At the PET-OMAD-S (machine-learned potential) level, cubic IrAl in Pm3̄m (fixed NiAl cell) (remark: without LO-TO splitting) shows a highest zone-center phonon of 384 cm⁻¹.